La2ScAlO6 in I4/m
functional: DFT-PBEsol
remark: without LO-TO splitting
top zone-centre optical mode: 737 cm-1

Bi2OSeTe in R3m
functional: PBE+D3(BJ)
formation energy: -0.51 eV atom⁻¹

Ni3Cu3Sn2 in Pm, +2% uniaxial strain along [100]
functional: DFT (r2SCAN)
lattice parameter a: 4.692 angstrom
lattice constant b: 4.257 angstrom
c-axis length: 5.306 angstrom
crystallographic density Dx: 9.466 g/cm³
average nearest-neighbor distance ⟨dNN⟩: 2.576 angstrom
d_min(Cu–first shell): 2.533 angstrom

Zn6S4SeTe in P3m1
functional: DFT-PBEsol
isotropic shear modulus μ (Hill approximation): 30.87 GPa
E_Hill: 80.63 GPa
C11: 113.5 GPa
C12: 51.05 GPa
C13: 40.65 GPa